tetragonal SnCdNi2Er4 (I4/mcm), H interstitial defect
functional: r²SCAN
remark: 4f moments left out
H binding energy (one added atom): 0.84 eV
partial atomic volume of a single added H atom: 0.5 Å3
change in total magnetization of the cell upon insertion of one H atom: 0.42 Bohr magnetons

tetragonal ThGdCN (P4/mmm), (110) facet
functional: RPBE
RPBE energy barrier for dissociative chemisorption of H2(g): 0.22 eV
RPBE dissociative adsorption energy of H2 (adjacent fragments): -0.38 eV
transition-state energy ETS for dissociative adsorption of H2 with the RPBE functional: 0.22 eV

tetragonal CdSb2O6 (P4_2/mnm)
functional: r²SCAN+rVV10
magnetic moment: 0.0 Bohr magnetons per atom

TiRe (B2) with the Re-richness parameter set to 0.26
functional: VASP (PBEsol)
average surface energy: 1.91 J m-2
fraction of the surface made up of the dominant crystal faces: 89.0 %
mean surface stress: 0.574 N/m